DFT results

transition-state theory on rev-vdW-DF2//r2SCAN+rVV10 predicts that the reaction [C2H3O2]* + HfCp(OMe)3 → OMe* + [C2H3O2]Hf(C5H5)(OMe)2 (HfCp(OMe)3 = (cyclopentadienyl)trimethoxohafnium) at a full inhibitor layer of acetic acid (bound by AcOH + OH* → C2H3O2* + H2O; 3.4 per nm²) on amorphous SiO<sub>2</sub> with 4.1 OH/nm² (1.45 nm² slab cell, gas phase at 10 Pa) (remark: not checked against measurements; one patch of a glass that a learned potential made; the slab has a lower form; with estimated vibrations) has a log10[k(250 °C)/s⁻¹] for the adsorbed precursor state reacting of 5.8.
transition-state theory on optB88-vdW//r2SCAN+rVV10 predicts that the reaction Mo(CO)6 → MoC6O6(NH2)* (in which the surface's Si-N bond parts, with what it took from the surface in brackets) at a full inhibitor layer of butyltrihydroxysilane (bound by Si(nBu)(OH)3 + NH2* → SiC4H11O3* + NH3; 3.4 per nm²), less one molecule per cell, on amorphous Si<sub>3</sub>N<sub>4</sub>, surface groups: 4.3 NH<sub>2</sub>/nm² + 4.3 NH/nm² (1.16 nm² slab cell, gas phase at 10 Pa) (remark: not checked against measurements; its edge-sharing tetrahedra may be unusually reactive; one patch of a glass that a learned potential made; the reference layer relaxed to a lower form; the slab has a lower form; with estimated vibrations) has a log10[k(250 °C)/s⁻¹] for the adsorbed precursor state reacting of -9.1.